Calculated properties

HSE predicts that tetragonal CuScY [I4mm] has a lowest optical phonon frequency at Γ (imaginary shown as negative) of 113.9 1/cm. r²SCAN predicts that cubic GaCoMn₂ [F4̄3m] (+3.6% (001) biaxial strain, out-of-plane dimension fixed) has a lowest optical phonon frequency at Γ (imaginary shown as negative) of 133.3 1/cm. WC gives tetragonal PtPd₅ [P4/mmm] a lowest optical phonon frequency at Γ (imaginary shown as negative) of 66.15 1/cm. WC gives LiMgHgP [F-43m] a lowest optical phonon frequency at Γ (imaginary shown as negative) of 111.2 1/cm. r²SCAN+rVV10 predicts that hexagonal hafnium disulphide (HfS₂) [P6₃mc] has a lowest optical phonon frequency at Γ (imaginary shown as negative) of 19.05 1/cm. r²SCAN gives monoclinic Ga₂InAl₂As₅ [Cm] (+2.4% (010) biaxial strain, out-of-plane dimension fixed) a lowest optical phonon frequency at Γ (imaginary shown as negative) of 58.39 1/cm. PET-OMat-S+D3(BJ) (machine-learned potential) gives triclinic NSe₂O [P1̄] (at 0.5 GPa) a lowest optical phonon frequency at Γ (imaginary shown as negative) of 37.13 1/cm. GGA-PBEsol gives orthorhombic Ni₂ZrMg [Amm2] a lowest optical phonon frequency at Γ (imaginary shown as negative) of 138.9 1/cm. HSE predicts that orthorhombic InLaS₂ [Pmma] has a lowest optical phonon frequency at Γ (imaginary shown as negative) of -89.65 1/cm. GGA-PBEsol gives orthorhombic Al₂In₂AsSb₃ [Pmm2] a lowest optical phonon frequency at Γ (imaginary shown as negative) of 39.54 1/cm, an average lattice thermal conductivity at 300 K of 10.47 W m-1 K-1 and an isotopically pure lattice thermal conductivity κ_pure at 300 K, averaged over x, y and z of 10.53 W m-1 K-1. rVV10 predicts that monoclinic PbTlFCl₂ [P2₁/m] has a lowest optical phonon frequency at Γ (imaginary shown as negative) of 22.92 1/cm. r²SCAN gives monoclinic gallium orthovanadate (GaVO₄) [P2/c] a lowest optical phonon frequency at Γ (imaginary shown as negative) of 106.9 1/cm. GGA-PBEsol gives orthorhombic Mn₂V₃TaTi₄ [Amm2] (+1% axial strain in the [100] direction) a lowest optical phonon frequency at Γ (imaginary shown as negative) of 65.96 1/cm. HISS gives tetragonal Mo₂V [I4/mmm] a lowest optical phonon frequency at Γ (imaginary shown as negative) of 200.4 1/cm. r²SCAN predicts that tetragonal ScNaFr₂Br₂Cl₄ [I4/mmm] has a lowest optical phonon frequency at Γ (imaginary shown as negative) of 28.75 1/cm, a mean electronic dielectric constant ε_∞ of 2.960, a directionally averaged long-wavelength refractive index of 1.720 and an optical birefringence (extraordinary minus ordinary) of 0.017. PET-OMAD-S (machine-learned potential) predicts that Zr2WN [P63/mmc] has a lowest optical phonon frequency at Γ (imaginary shown as negative) of -52.81 1/cm.